Calculated properties

* H-covered GaN(0001), reaction NH2(g) + H* → NH3(g) (abstraction by a radical) at a surface Ga atom, H on three top atoms in four, 1.05 nm² cell: r2SCAN+rVV10 TS distance between the N and H atoms that become bonded 2.17 angstrom, TS bond length of the Ga–H bond that is cleaved 1.63 angstrom, lower bound on the magnitude of the imaginary frequency at the transition state 170 1/cm
* OH-terminated α-cristobalite SiO2(101) with 4.9 OH nm⁻² as single silanols, reaction O-SiH2(NEt2)* + NH2 → O-SiH2(NEtCHMe)* + NH3 (hydrogen abstraction by a radical; following O-H* + SiH2(NEt2)2 → O-SiH2(NEt2)* + HNEt2; the grafted Si is bonded to one O of the surface), simulation box cross-sectional area: 1.63 nm2: r2SCAN+rVV10 saddle-point distance R(N···H) of the bond formed in the reaction 1.44 angstrom, TS bond length of the scissile C-H bond 1.22 angstrom, transition-state ν_imag (lower bound) 655 1/cm
* Ru(0001), with a quarter layer of O in hcp hollows (2×2), reaction aniline → NHPh* + H* (by N-H scission, on the surface's metal atoms), 1.01 nm² cell: r2SCAN+rVV10 d_TS(N–H) of the bond cleaved in the reaction 1.54 angstrom, lower bound on ν_imag of the transition state 1212 1/cm
* (10-10) face of AlN with one F adsorbed on each topmost Al site and one H on each topmost N site, etch step *NH + HBr(g) → Br (on 1 Al) + *NH-H (HBr splitting its H-Br bond), simulation box with 0.93 nm² in-plane area: r2SCAN+rVV10 N-H distance at the transition state (a bond that the reaction forms) 1.14 Å, scissile Br–H bond length in the transition structure 1.83 angstrom